We ran PBEsol on LaScAl2O6 [Imm2] and found that its volume per atom is 10.2 A^3/atom. We ran HSE06 on Sc4In3N7 [R3] and found that its ΔHf is -1.05 eV atom⁻¹. We ran N12-SX on KCdSbCl6 [P312] and found that its calculated widest band gap in the vicinity of the Fermi level is 4.423 eV and its calculated gap between the highest occupied and lowest unoccupied levels is 4.423 eV. When the (001) surface of TlCO2H [Pnna] (5.8 Å film) is calculated with GAM, the electron affinity (EA) is 3.47 eV. We ran r2SCAN+D3(BJ) on the Ba5O4 (100) surface [I4/m] (film thickness 8.7 Å) and found that its D(E) averaged from about 0.2 eV below to about 0.2 eV above EF is 0.400 states/eV per atom. When the (101) surface of Sc2RuZn2 [I4/mmm] (9.4 Å film) is calculated with r2SCAN+SOC (remark: doubtful), the D(E) averaged from about 0.2 eV below to about 0.2 eV above EF is 0.363 states/eV per atom. When Mn2Zr2CGe2 [I4/mmm] is calculated with r²SCAN, the D(E) averaged from about 0.4 eV below to about 0.4 eV above EF is 0.449 states/eV per atom, the spin polarisation in the vicinity of the Fermi level is -10.50 % and the largest local magnetic moment (spin contribution) is 3.038 μ_B. When SrSn2Te3 [Immm] is calculated with LDA, the electron effective mass m* is 0.13 m_0. We ran PBEsol+DMFT on a neutral Al vacancy in TiNbAl2 [P4/mmm] (32-atom cell) and found that its maximum dynamically screened moment of a d shell in the paramagnetic state is 0.183 μ_B and its largest instantaneous d-shell moment m_inst is 1.732 μ_B. When the WCo2Pt (100) surface [I-4m2] (film thickness 3.7 Å) is calculated with r²SCAN, the D(E) averaged from about 0.2 eV below to about 0.2 eV above EF is 0.567 states/eV per atom, the spin polarisation in the vicinity of the Fermi level is 22.12 % and the largest local magnetic moment (spin contribution) is 1.944 μ_B. We ran r2SCAN+D3(BJ)-ATM on a neutral hydrogen vacancy in a sheet of LaHI2 (pure-element reservoirs, 64-atom supercell) (remark: doubtful: it includes the strain energy of another functional's geometry) and found that its E_form is 1.07 eV. When a (001) film of MgZrN2 (about 11 Å thick ({11-20} on the underlying hexagonal axes), with Cd for the outermost Mg) is calculated with PBEsol, the electron affinity (EA) is 2.60 eV. We ran r²SCAN on a neutral As vacancy (site 1 of 2) in Ga6SbAs5 [P31m] (36-atom cell) (remark: doubtful) and found that its M_tot per cell is 0.250 μ_B and its largest local magnetic moment (spin contribution) is 0.024 μ_B. When Pb substituting for In in Ca2Zn2In [P4/mbm] (1 in 6) is calculated with r²SCAN, the ΔE_sub is -0.09 eV. When a neutral bromine vacancy in bromargyrite (silver(I) bromide) (Br-rich environment, 32 atoms per supercell) is calculated with optB88-vdW (remark: doubtful: it includes the strain energy of another functional's geometry), the E_form is 2.01 eV. We ran PBEsol on the (110) surface of MgLa3Pt2AuIn2 [Amm2] (8.0 Å film) and found that its D(E) averaged from about 0.2 eV below to about 0.2 eV above EF is 0.754 states/eV per atom.